First-principles data

[PBEsol] Sr2CdBi2 (space group Cmc2_1, #36): formation energy from the elements = -0.74 eV atom⁻¹
[rev-vdW-DF2] LiZnGe (space group F-43m, #216): formation energy from the elements = 0.07 eV atom⁻¹